- YNiCuSn (F-43m), 119Sn Mössbauer spectrum: r²SCAN chemical isomer shift of tin relative to SnO₂ or CaSnO₃ 1.43 mm/s, Sn Mössbauer ΔEQ 0.00 mm/s
- Cd₅Cl₁₂Sr (C2/m, #12): r²SCAN+rVV10 shifted to the HSE06 gap RI (λ = 589 nm, ⊥ ab plane) 1.82, refractive index n along [010] at λ = 589 nm 1.86, refractive index at 589 nm for light polarized along a 1.86